Computed values

MoW5Ru2C2N2 in C2 was studied in DFT-r2SCAN, where its average DOS within approximately ±0.4 eV of the Fermi level equals 0.479 states/eV per atom, its highest Γ-point phonon frequency of the simulation cell equals 716.7 cm⁻¹ and its energy of mixing ΔE_mix (reference states: Mo3RuCN and W3RuCN, both in space group Imm2) equals 1.439 meV atom⁻¹.
Ta2CrCu in Fm-3m was studied in MACE-MPA-0 (machine-learned potential), where its VRH shear modulus G equals 70.08 GPa, its E_VRH equals 192.1 GPa, its elastic stiffness c11 equals 306.3 GPa, its elastic stiffness c12 equals 218.7 GPa, its elastic stiffness c44 equals 96.01 GPa and its ν (Hill average) equals 0.371.
orthorhombic Cs2AgSb in Cmcm was studied in DFT-HSE06, where its density equals 4.759 g/cm3, its average distance from each atom to its closest neighbor equals 3.318 angstrom, its length of lattice vector a equals 11.68 angstrom, its b equals 8.593 angstrom, its c equals 6.890 angstrom and its average nearest-neighbor distance around Cs (CN = 15) equals 4.232 angstrom.
Within DFT (LDA), Mo2TiS3Se3 in R3 (on the lattice of Zr2TiS3Se3) is found to have a net spin moment of 0.00 Bohr magnetons per atom.
Ba2SrMg in P4/mmm was studied in DFT-HSE06 (remark: doubtful: it includes the strain energy of another functional's geometry), where its formation energy per atom equals -0.03 eV atom⁻¹.
tetragonal InGaS2 in I4/mcm was studied in DFT-r2SCAN, where its elastic stiffness c33 equals 118.0 GPa, its elastic stiffness c44 equals 26.70 GPa, its ν (Hill average) equals 0.223, its longitudinal wave velocity of the polycrystalline aggregate equals 4.089 km s⁻¹, its transverse elastic wave velocity in the polycrystal equals 2.442 km s⁻¹ and its elastic Debye temperature θD equals 283.0 K.
tetragonal CaTiPt2Ge in I-4m2 was studied in DFT-PBEsol, where its bulk resistivity at room temperature equals 44.5 μΩ-cm.
Within PET-OMat-S (machine-learned potential), orthorhombic BeZn3SeTeS2 in Pmm2 is found to have a volume of 21.5 Å3/atom.
Within DFT-HSE06, hexagonal Mg2NiSi in P6_3/mmc is found to have a calculated band gap of 0.00 eV.
Within DFT-r2SCAN, FeSi2 in P4/mmm (-2.4% biaxial strain in the (001) plane, other dimensions held) is found to have a calculated band gap of 0.00 eV. Measurements on unstrained FeSi2 (β, Cmce) find a band gap of 0.87 eV (pseudo-direct, approximate).
CaOs2As2 in I4/mmm was studied in DFT-PBEsol, where its resistivity–mean free path product in the basal plane equals 27.63 10⁻¹⁶ Ω m², its ρλ along the c-axis equals 14.04 10⁻¹⁶ Ω m², its ν (Hill average) equals 0.276, its longitudinal wave velocity of the polycrystalline aggregate equals 4.392 km s⁻¹, its transverse elastic wave velocity in the polycrystal equals 2.442 km s⁻¹ and its elastic Debye temperature θD equals 309.3 K.
Within DFT-r2SCAN, tetragonal Pt4Cu in I4/mmm is found to have a formation energy per atom of -0.07 eV atom⁻¹.
tetragonal Sn4C3Ge in I-42m was studied in DFT-PBEsol, where its volume equals 18.5 Å3/atom.
Mn2Fe3 in Fmmm (at 12 GPa) was studied in mBEEF, where its average DOS within approximately ±0.2 eV of the Fermi level equals 0.840 states/eV per atom, its spin polarization near the Fermi level equals 39.83 % and its max. atomic spin moment ms equals 2.319 μB.
Within DFT (LDA), orthorhombic MoSi2C3 in Imm2 (remark: doubtful: it includes the strain energy of another functional's geometry) is found to have a formation energy per atom of 0.26 eV atom⁻¹.
Within DFT-HSE06, tetragonal LuMo5 in P4/mmm (uniaxial strain ∥ [100]: +0.5%) is found to have an average DOS within approximately ±0.2 eV of the Fermi level of 0.622 states/eV per atom, a strain energy of 0.399 meV atom⁻¹ and a uniaxial tensile stress (negative in compression) of 1.569 GPa.